{"compound": "tetragonal SiS2", "space_group": "I-42d, #122", "system": "Fe atom occupying a Si lattice site (FeSi), Fe doping level: 12.5%", "method": "WC", "total spin moment per cell [μB]": 4, "maximum site-projected spin moment [μB]": 3.050}
{"compound": "Na2ScAgCl6", "space_group": "R3", "system": "neutral Cl vacancy (site 1 of 2), 30-atom cell", "method": "HSE06", "total spin moment per cell [μB]": 1}
{"compound": "Al6C3N2", "space_group": "R-3m, #166", "system": "W atom occupying an Al lattice site (WAl) (next to 1 N), 1 in every 24 substituted", "method": "PBEsol", "remark": "doubtful", "total spin moment per cell [μB]": 0.245, "maximum site-projected spin moment [μB]": 0.028}
{"compound": "Si2N2O", "space_group": "Cmc21, #36", "system": "Ir atom occupying a Si lattice site (IrSi), 1 in every 24 substituted", "method": "LDA", "total spin moment per cell [μB]": 1.001, "maximum site-projected spin moment [μB]": 0.524}
{"compound": "zincblende ZnPo", "system": "neutral interstitial Zn (Zn(i)), 32 atoms per supercell", "method": "LDA", "total spin moment per cell [μB]": 0.000, "maximum site-projected spin moment [μB]": 0.000}
{"compound": "RbAuTe", "space_group": "P63/mmc", "system": "As substituting for Te, 1 in 8", "method": "PBEsol", "remark": "doubtful", "total spin moment per cell [μB]": 0.325, "maximum site-projected spin moment [μB]": 0.029}
{"compound": "Rb2VF4", "space_group": "I4/mmm, #139", "system": "Cs atom occupying a Rb lattice site (Cs(Rb)), 1 in every 8 substituted", "method": "r2SCAN+rVV10", "total spin moment per cell [μB]": 0.000, "maximum site-projected spin moment [μB]": 2.396}
{"compound": "ordered In0.125Al0.875N", "space_group": "Cm, #8", "system": "neutral Al-site vacancy (VAl) (site 2 of 5), 32 atoms per supercell", "method": "r²SCAN", "total spin moment per cell [μB]": 3, "maximum site-projected spin moment [μB]": 0.614}
{"compound": "Ca2LaFeO6", "space_group": "R-3, #148", "system": "neutral La-on-Ca antisite (LaCa), 40 atoms per supercell", "method": "LDA", "remark": "not the ground state", "total spin moment per cell [μB]": 11, "maximum site-projected spin moment [μB]": 2.120}
{"compound": "LiI", "space_group": "Fm-3m, #225", "system": "Se atom occupying an I lattice site (SeI), 1 in every 27 substituted", "method": "r²SCAN", "total spin moment per cell [μB]": 1, "maximum site-projected spin moment [μB]": 0.304}
{"compound": "Ba2Ca2PBiO", "space_group": "I4mm", "system": "neutral Ba vacancy (14-fold site), 35-atom cell", "method": "r2SCAN+D3(BJ)-ATM", "remark": "doubtful: the moment doesn't fit the electron count, so bands are partly filled on this k-mesh", "total spin moment per cell [μB]": 1, "maximum site-projected spin moment [μB]": 0.284}
{"compound": "monoclinic YNbO4", "system": "Hf atom occupying a Nb lattice site (HfNb), 1 in every 4 substituted", "method": "r²SCAN", "total spin moment per cell [μB]": 1, "maximum site-projected spin moment [μB]": 0.253}
{"compound": "RbO4Br", "space_group": "Pnma, #62", "system": "neutral H interstitial (H(i)), 48 atoms per supercell", "method": "r²SCAN", "total spin moment per cell [μB]": 1, "maximum site-projected spin moment [μB]": 0.279}
{"compound": "Cs2Ba3Cu2Sb2S10", "space_group": "P-1", "system": "Br substituting for S (site 1 of 5), 1 in 20", "method": "r2SCAN+D3(BJ)", "total spin moment per cell [μB]": 1, "maximum site-projected spin moment [μB]": 0.226}
{"compound": "CoSeBr", "space_group": "Pmmn, #59", "system": "neutral Co-site vacancy (VCo), 24 atoms per supercell", "method": "HSE06", "total spin moment per cell [μB]": 0.976, "maximum site-projected spin moment [μB]": 1.572}
{"compound": "Sc3In3Ga2N8", "space_group": "P2/m, #10", "system": "neutral In-site vacancy (VIn) (site 2 of 2), 32 atoms per supercell", "method": "PBEsol", "remark": "doubtful: the moment doesn't fit the electron count, so bands are partly filled on this k-mesh", "total spin moment per cell [μB]": 0.796, "maximum site-projected spin moment [μB]": 0.115}
{"compound": "CdGeN2", "space_group": "I-42d, #122", "system": "Ag atom occupying a Cd lattice site (AgCd), Ag doping level: 6.25%", "method": "r²SCAN", "total spin moment per cell [μB]": 1, "maximum site-projected spin moment [μB]": 0.271}
{"compound": "AgGaSe2", "space_group": "P-4m2, #115", "system": "neutral Ag-on-Se antisite (AgSe), 32 atoms per supercell", "method": "HSE06", "remark": "doubtful", "total spin moment per cell [μB]": 0.500, "maximum site-projected spin moment [μB]": 0.069}
{"compound": "BaSrSe2O8", "space_group": "R-3, #148", "system": "N atom occupying an O lattice site (NO) (3-fold site), 1 in every 32 substituted", "method": "TASK", "total spin moment per cell [μB]": 1.002, "maximum site-projected spin moment [μB]": 0.647}
{"compound": "Ta2Mo2Se5Te3", "space_group": "P3m1, #156", "system": "neutral interstitial Ta (Ta(i)), 36 atoms per supercell", "method": "HSE06", "remark": "doubtful: the cells may differ in a second way, such as a distortion that only some of them made, so their differences needn't come from the stated change", "total spin moment per cell [μB]": 0.029, "maximum site-projected spin moment [μB]": 0.014}
{"compound": "Sr3SbBr3", "space_group": "Pm-3m, #221", "system": "neutral Sb-on-Br antisite (SbBr), 28 atoms per supercell", "method": "PBEsol+SOC", "remark": "doubtful: the moment doesn't fit the electron count, so bands are partly filled on this k-mesh", "total spin moment per cell [μB]": 1.77, "maximum site-projected spin moment [μB]": 0.421, "magnitude of the largest atomic orbital magnetic moment [μB]": 0.123}
{"compound": "ZrV2O7", "space_group": "Pa-3", "system": "Fe substituting for Zr, 1 in 4", "method": "r2SCAN+rVV10", "total spin moment per cell [μB]": 4, "maximum site-projected spin moment [μB]": 3.221}
{"compound": "InAl5P3Sb3", "space_group": "P3m1", "system": "neutral P vacancy (site 1 of 3), 48-atom cell", "method": "vdW-DF-cx", "remark": "doubtful", "total spin moment per cell [μB]": 0.240, "maximum site-projected spin moment [μB]": 0.015}
{"compound": "HfSn2GeO8", "space_group": "Cmmm, #65", "system": "neutral Sn-site vacancy (VSn), 24 atoms per supercell", "method": "LDA", "remark": "doubtful: the moment doesn't fit the electron count, so bands are partly filled on this k-mesh", "total spin moment per cell [μB]": 2.105, "maximum site-projected spin moment [μB]": 0.701}